First-principles data

## Sc2GaN3 [Immm]
DFT-LDA results
heat of formation: -1.6 eV/atom

## HfAuZn2 [Fm-3m]
WC results
heat of formation: -0.2 eV/atom

## Y5Sc3O4 [C2]
MACE-MPA-0 (machine-learned potential) results
heat of formation: -1.9 eV/atom

## Ti3Sb [Pm-3n]
r²SCAN results
heat of formation: -0.4 eV/atom

## KNaCaSn [F-43m]
GGA-PBEsol results
heat of formation: -0.3 eV/atom

## ScGe2BiSe5 [P3m1]
r²SCAN results
remark: doubtful: it includes the strain energy of another functional's geometry
heat of formation: -0.7 eV/atom

## FeAuF6 [R-3]
r2SCAN+rVV10 results
heat of formation: -1.8 eV/atom

## Sc6AlSn [P4/mmm]
HSE results
remark: doubtful: it includes the strain energy of another functional's geometry
heat of formation: -0.3 eV/atom

## LaCdSi [I41md]
r²SCAN results
heat of formation: -0.6 eV/atom

## RhNiCuGa [F-43m]
PET-OMat-S (machine-learned potential) results
heat of formation: -0.3 eV/atom

## YV2Ga2 [I4/mmm]
SevenNet-0 (machine-learned potential) results
heat of formation: -0.3 eV/atom

## RaSrMgMoO6 [F-43m]
HSE results
heat of formation: -2.6 eV/atom

## Rb2LiAgThO4 [Cm]
GGA-PBEsol results
heat of formation: -2.0 eV/atom

## Sr3In2SnGe [Imm2]
vdW-DF3-opt2 results
heat of formation: -0.6 eV/atom

## MnReIr10 [C2/m]
revTPSS results
remark: doubtful: it includes the strain energy of another functional's geometry
heat of formation: -0.1 eV/atom

## AgBiO2 [C2/m]
RPA@r2SCAN results
heat of formation: -0.8 eV/atom

## YHf2TaO8 [I-4m2]
DFT-LDA results
heat of formation: -3.4 eV/atom

## BaSeO4 [I41/amd]
r²SCAN results
heat of formation: -1.8 eV/atom
experiment: BaSeO4 (Pnma): formation enthalpy = -1146.4 kJ/mol (single crystal, 298.15 K)

## CdZn3Se2Te2 [Pm]
PET-MAD-S 1.6 (machine-learned potential) results
heat of formation: -0.7 eV/atom

## Ru2Pt3Ag [P4/mmm]
r²SCAN results
heat of formation: 0.0 eV/atom

## Ba2CaS3 [P-3m1]
DFT-LDA results
heat of formation: -2.2 eV/atom

## PdCo2InSb [P3m1]
DFT-LDA results
heat of formation: -0.1 eV/atom

## Ba2AuO2Cl [R-3m]
DFT-LDA results
remark: doubtful: it includes the strain energy of another functional's geometry
heat of formation: -2.2 eV/atom

## Hg2SnGeAs4 [I-4]
PET-MAD-S 1.6 (machine-learned potential) results
heat of formation: 0.0 eV/atom

## Mn3Sn [Fm-3m]
vdW-DF-cx results
remark: not the ground state; doubtful: it includes the strain energy of another functional's geometry
heat of formation: 0.4 eV/atom

## ZrNb2TaS8 [P3m1]
vdW-DF-cx results
remark: doubtful: it includes the strain energy of another functional's geometry
heat of formation: -1.3 eV/atom

## Ta3B2S [P63/mmc]
GGA-PBEsol results
heat of formation: -0.8 eV/atom

## Rb2AuI [Fm-3m]
HSE results
heat of formation: -0.9 eV/atom

## Cs4KNaAt6 [C2/m]
r2SCAN-L results
remark: doubtful: it includes the strain energy of another functional's geometry
heat of formation: -1.6 eV/atom

## Cs2CaI3Cl [Immm]
GGA-PBEsol results
heat of formation: -1.9 eV/atom

## InGa2Al3As6 [P3m1]
GAM results
remark: doubtful: it includes the strain energy of another functional's geometry
heat of formation: 0.0 eV/atom

## LaCuP [P63/mmc]
TM results
heat of formation: -1.0 eV/atom